First-principles data

When the reaction O-H* + HfCp(OMe)3 → O-Hf(C5H5)(OMe)2* + MeOH (HfCp(OMe)3 = (cyclopentadienyl)trimethoxohafnium) on amorphous SiO₂ with 4.1 OH/nm² (1.45 nm² cell, gas at 10 Pa) is calculated with transition-state theory on ωB97M-V//r2SCAN+rVV10 (remark: r2SCAN+rVV10 missed its lab check on sticking probabilities; one patch of a glass that a learned potential made; the slab has a lower form), the activation energy for reaction out of the adsorbed state from the Arrhenius equation at 250 °C is 0.28 eV, the log10 of the rate constant from the adsorbed state in s⁻¹ at 250 °C is 9.9, the log10 of the back-reaction rate constant in s⁻¹ at 250 °C is 5.9 and the log10 of the reaction probability at 250 °C is -0.1.

We ran transition-state theory on optB88-vdW//r2SCAN+rVV10 on the reaction AlMe3 → C3H8Al* + H* (by C-H scission; AlMe3 = trimethylaluminium) at a full inhibitor layer of bis(dimethylamino)dimethylsilane (bound by SiMe2(NMe2)2 → SiC6H17N2* + ½ H2; 1.9 per nm²) on bare Ru(0001) (1.57 nm² cell, gas at 10 Pa) (remark: not checked against measurements; an unconfirmed saddle; other bonds change too; the inhibitors move aside, over an unknown barrier; with estimated vibrations) and found that its activation energy for reaction out of the adsorbed state from the Arrhenius equation at 250 °C is 0.73 eV, its log10 of the rate constant from the adsorbed state in s⁻¹ at 250 °C is 6.1, its log10 of the back-reaction rate constant in s⁻¹ at 250 °C is 6.6 and its log10 of the reaction probability at 250 °C is -1.8.

When the reaction EtSH → SEt* + H* (by S-H scission, on the surface's metal atoms; EtSH = ethanethiol) on bare TiN(100) surface (1.16 nm² cell, gas at 10 Pa) is calculated with transition-state theory on rev-vdW-DF2//r2SCAN+rVV10 (remark: this method missed its lab check on sticking probabilities; a structure isn't fully relaxed), the activation energy for reaction out of the adsorbed state from the Arrhenius equation at 250 °C is 0.52 eV, the log10 of the rate constant from the adsorbed state in s⁻¹ at 250 °C is 8.0, the log10 of the back-reaction rate constant in s⁻¹ at 250 °C is 5.8 and the log10 of the reaction probability at 250 °C is -2.2.

When the reaction [C5HF6O2]* + Mo(CO)6 → [C5HF6O2]Mo(CO)5* + CO at a full inhibitor layer of hexafluoroacetylacetone (enol) (bound by Hhfac + NH2* → C5HO2F6* + NH3; 1.7 per nm²) on a-Si₃N₄ with an areal density of 4.3 per nm² for NH₂ and 4.3 per nm² for NH (1.16 nm² cell, gas at 10 Pa) is calculated with transition-state theory on ωB97M-V//r2SCAN+rVV10 (remark: not checked against measurements; its edge-sharing tetrahedra may be unusually reactive; one patch of a glass that a learned potential made; the slab has a lower form; with estimated vibrations), the activation energy for reaction out of the adsorbed state from the Arrhenius equation at 250 °C is 1.62 eV, the log10 of the rate constant from the adsorbed state in s⁻¹ at 250 °C is -3.4, the log10 of the back-reaction rate constant in s⁻¹ at 250 °C is 7.7 and the log10 of the reaction probability at 250 °C is -16.1.

We ran transition-state theory on rev-vdW-DF2//r2SCAN+rVV10 on the reaction [C4H9O3P]H* + HfCl4 → [C4H9O3P]HfCl3* + HCl at a full inhibitor layer of butylphosphonic acid (bound by BuPO3H2 + OH* → PC4H10O3* + H2O; 5.4 per nm²), less one molecule per cell, on amorphous Al₂O₃ with 7.2 OH/nm² (1.11 nm² cell, gas at 10 Pa) (remark: not checked against measurements; one patch of a glass that a learned potential made; the reference layer relaxed to a lower form; the slab has a lower form; with estimated vibrations) and found that its activation energy for reaction out of the adsorbed state from the Arrhenius equation at 250 °C is 0.61 eV, its log10 of the rate constant from the adsorbed state in s⁻¹ at 250 °C is 7.2 and its log10 of the reaction probability at 250 °C is -3.8.

When the reaction SiH2(NEt2)2 → SiH(NEt2)2* + H* (SiH2(NEt2)2 = bis(diethylamino)silane) at a full inhibitor layer of (dimethylamino)trimethylsilane (bound by SiMe3(NMe2) → SiC5H14N* + ½ H2; 2.0 per nm²) on Mo (110), bare (1.54 nm² cell, gas at 10 Pa) is calculated with transition-state theory on r2SCAN+rVV10 (remark: not checked against measurements; from a constrained structure, not a true saddle; the inhibitors move aside, over an unknown barrier; the top may be a constrained point on the way into the layer; with estimated vibrations), the activation energy for reaction out of the adsorbed state from the Arrhenius equation at 250 °C is 0.61 eV, the log10 of the frequency factor for reaction of the adsorbed molecule in s⁻¹ at 250 °C is 12.1, the log10 of the rate constant from the adsorbed state in s⁻¹ at 250 °C is 6.2, the log10 of the back-reaction rate constant in s⁻¹ at 250 °C is -4.6 and the log10 of the reaction probability at 250 °C is -8.1.

When the reaction [C4H10O3P]H* + HfI4 → [C4H10O3P]HfI3* + HI at a full inhibitor layer of butylphosphonic acid (bound by BuPO3H2 + OH* → PC4H10O3* + H2O; 3.3 per nm²) on amorphous HfO₂ with 6.7 OH/nm² (1.19 nm² cell, gas at 10 Pa) is calculated with transition-state theory on r2SCAN+rVV10 (remark: not checked against measurements; from a constrained structure, not a true saddle; one patch of a glass that a learned potential made; the top may be a constrained point on the way into the layer; with estimated vibrations), the activation energy for reaction out of the adsorbed state from the Arrhenius equation at 250 °C is 0.27 eV, the log10 of the frequency factor for reaction of the adsorbed molecule in s⁻¹ at 250 °C is 12.1, the log10 of the rate constant from the adsorbed state in s⁻¹ at 250 °C is 9.5, the log10 of the back-reaction rate constant in s⁻¹ at 250 °C is 7.0 and the log10 of the reaction probability at 250 °C is -3.5.

When the reaction [C6H6N]* + Hf(OiPr)4 → OiPr* + [C6H6N]Hf(OiPr)3 (Hf(OiPr)4 = tetraisopropoxohafnium) at a full inhibitor layer of aniline (bound by aniline → C6H6N* + ½ H2; 5.4 per nm²) on bare Cu(111) (1.48 nm² cell, gas at 10 Pa) is calculated with transition-state theory on optB88-vdW//r2SCAN+rVV10 (remark: not checked against measurements; a surface atom is drawn up, over an unknown barrier; an inhibitor lifts off the surface, over an unknown barrier; an unconfirmed saddle; with estimated vibrations), the activation energy for reaction out of the adsorbed state from the Arrhenius equation at 250 °C is 1.53 eV, the log10 of the rate constant from the adsorbed state in s⁻¹ at 250 °C is -2.8, the log10 of the back-reaction rate constant in s⁻¹ at 250 °C is 8.8 and the log10 of the reaction probability at 250 °C is -21.7.

We ran transition-state theory on r2SCAN+rVV10 on the reaction MoCl5 → MoCl4* + Cl* at a full inhibitor layer of butyl(dimethylamino)dimethylsilane (bound by SiMe2(nBu)(NMe2) → SiC8H20N* + ½ H2; 2.0 per nm²), less one molecule per cell, on W (110), bare (1.48 nm² cell, gas at 10 Pa) (remark: not checked against measurements; from a constrained structure, not a true saddle; with estimated vibrations) and found that its activation energy for reaction out of the adsorbed state from the Arrhenius equation at 400 °C is 0.37 eV, its log10 of the frequency factor for reaction of the adsorbed molecule in s⁻¹ at 400 °C is 13.2, its log10 of the rate constant from the adsorbed state in s⁻¹ at 400 °C is 10.4 and its log10(r_fwd / s⁻¹) per site at 400 °C, reverse reaction neglected is 4.1.

When the reaction HfCl4 → HfCl3* + Cl* at a full inhibitor layer of acetylacetone (enol) (bound by Hacac → C5H7O2* + H*; 2.6 per nm²) on clean C54-TiSi₂(001) (1.57 nm² cell, gas at 10 Pa) is calculated with transition-state theory on rev-vdW-DF2//r2SCAN+rVV10 (remark: not checked against measurements; an unconfirmed saddle; other bonds change too; the inhibitors move aside, over an unknown barrier; the slab has a lower form; with estimated vibrations), the activation energy for reaction out of the adsorbed state from the Arrhenius equation at 250 °C is 1.01 eV, the log10 of the rate constant from the adsorbed state in s⁻¹ at 250 °C is 3.4, the log10 of the back-reaction rate constant in s⁻¹ at 250 °C is 9.3 and the log10(r_fwd / s⁻¹) per site at 250 °C, reverse reaction neglected is -7.4.